formula, space group, system, theory, remark, result
"Ge vacancy near the interface in a HfO2/SiO2/Si0.75Ge0.25(001) stack, Si0.75Ge0.25 strained to Si", -, "at 4.5 Å into Si0.75Ge0.25 off interface 4, the Si0.75Ge0.25 (001) lower face bordering SiO2, with bonds to 1 Ge and 3 Si", HSE06 hybrid DFT, one site in one model, "net spin magnetic moment in charge state -1 1 μB; closest Si–Si distance across the vacancy at charge -1 3.00 angstrom; highest Hirshfeld atomic spin density, on Si, q = -1 0.23 μB"
the reaction CH3CH2I* → C2H5* + I* on Rh(111) precovered with 1.9 (MeCp) per nm², -, 1.57 nm² cell, RPBE//rev-vdW-DF2, -, E_TS − E(separately adsorbed products) 1.75 eV
shorted capacitor of polar (Pca21) Hf0.5Zr0.5O2 (001) on Ti-ended TiN(111) and under Au(111), -, "8 cation planes thick, ordered alloy, rock-salt TiN and fcc Au strained to fit the film, abrupt single-domain model, polarization counted from cubic fluorite, at the top electrode", RPBE on r2SCAN+rVV10 geometries, the same calculation in r2SCAN+rVV10 missed its lab check; an electrode reconstructed; includes any change in the interface's bonding, n-type Schottky barrier for P away from the electrode relative to P toward it -1.03 eV
amorphous In-Ga-Zn oxide (In:Ga:Zn = 2:1:2), -, "O atom (neighbours Ga at 1.91 Å (which has 5 O), Zn at 1.93 Å (4 O), Zn at 1.97 Å (5 O)), defect-free, quenched sample 6, 1 eV broadening, energy scale calibrated to ZnO's measured peak", r2SCAN with half a core hole, such values missed their lab check; a learned potential made the glass, "onset energy of the oxygen K-edge NEXAFS spectrum at the 0.25 Mb level 531.56 eV; center of gravity of the O K-edge absorption from 528 to 548 eV 538.73 eV; X-ray absorption peak energy E_p (O K edge, 1st of 2 peaks) 534.9 eV; E_peak (O K-edge XAS, 2nd of 2 peaks) 543.4 eV"
amorphous In-Zn oxide (In:Zn = 1:1), -, "Zn atom (bonded to 4 O; 3.57 Å from the defect) at an O vacancy with one H 3.6 Å away (charge -1; as H on metal; the missing O was bonded to 1 In and 3 Zn; the metals nearest to the vacant site are In at 2.0 Å, Zn at 2.1 Å, In at 2.4 Å, In at 2.6 Å and Zn at 3.1 Å)", LAK on r2SCAN geometries, "such values missed their lab check; a learned potential made the glass; it may ionize in a larger cell; metals trap two of the electrons, and in HSE06 such forms are almost never as stable as charge +1", C_Q(⁶⁷Zn) -18.6 MHz
"o-Hf0.5Zr0.5O2 (Pca2₁, polar)", -, "(011) epitaxial film, biaxial strain of -2%, alloy modelled by one Hf16Zr16O64 SQS, spatially uniform switching where the spacer layers turn polar and the polar layers turn into spacers", DFT (PBEsol), the same calculation in r2SCAN+rVV10 missed its lab check; real films switch at far lower fields, "intrinsic coercive field from the maximum slope of the switching path, forward 12.3 MV/cm; homogeneous-switching coercive field from the path's steepest slope, backward 12.3 MV/cm"
non-crystalline In2O3, -, "O atom (bonded to 4 In at 2.13 to 2.24 Å), quenched structure 6, no defects", HSE06 on r2SCAN geometries, such values missed their lab check; a learned potential made the glass, ¹⁷O C_Q -3.19 MHz
hexagonal Ge, "P6_3/mmc, #194", "O substituting for Ge at the I3-type (T2) stacking fault on the (0001) plane, q = 0", r2SCAN (VASP), not checked against measurements, "E_seg at the site nearest the fault plane, negative for binding 0.081 eV; ΔE_seg (most favorable site near the fault, negative = segregation favored) 0.057 eV; change in fault energy per 1% of sites, estimated for a dilute random solid solution 8.4 mJ/m²"
baddeleyite-type HfO2, -, "Hg_Hf defect, charge -1, spin 1/2, about C1 symmetry, nucleus: Hf with 7 O at 2.05 to 2.26 Å, 2.08 Å from the atom with the most spin", r2SCAN on HSE06 geometries, the isotropic part lacks core polarization, A_iso(¹⁷⁷Hf) -14.6 MHz; dipolar ¹⁷⁷Hf hyperfine coupling constant T (A∥ = a_iso + 2T) 1.15 MHz
hexagonal MoP, "P-6m2, #187", Ir_P defect, RPBE on r2SCAN geometries, not checked against measurements, "Ir impurity formation energy, referenced to bulk Ir and bulk P 3.67 eV"
N segregated to the coincidence interface between Mo(001) and TiN(001), -, "areal solute density 1/0.79 nm⁻², commensurate 8:9 surface cells, θ = 45°, ε(TiN) = -0.7%, -0.7%", RPBE, "the same calculation in r2SCAN missed its lab check; an idealized interface, with no sites tried inside the TiN", "free-surface minus interface segregation energy per solute atom (Rice-Wang, negative = embrittling), with the solute on the Mo fracture surface -1.23 eV"
rutile GeO2, "P4_2/mnm, #136", Ar_i defect, DD-RSH-CAM, the carriers may be the host's own; a lower state may be missing; the guest may have taken a host atom's site; the host's gap may be too wide; this method missed its lab check, (0/2+) transition level above the valence band 3.35 eV; (0/2+) transition level below the conduction band 1.84 eV